First-principles data

HSE06 gives the (010) surface plane of monoclinic InAlTe<sub>3</sub> [No. 14] (12.2 Å film) a theoretical bandgap energy of 1.59 eV. HSE06+D3(BJ) gives orthorhombic Nb<sub>10</sub>Se<sub>3</sub>O [No. 38] a ΔE<sub>f</sub> of -0.62 eV atom⁻¹.